Calculated properties

| Compound | System | Theory | Remark | Thermodynamic charge-state transition energy (+2/+1) measured from the valence band top of amorphous Al2O3 [eV] | Thermodynamic charge-state transition energy (+1/0) measured from the valence band top of amorphous Al2O3 [eV] |
|---|---|---|---|---|---|
| O vacancy with added NH near the interface of amorphous Al2O3 on amorphous SiO2 | d_int = 1.2 Å (in a-Al2O3, from interface #1) | HISS | one site in one model; a metastable level in HSE06; the passivant doesn't stay bonded at the defect; the same calculation in HSE06 missed its lab check | 1.90 | 1.82 |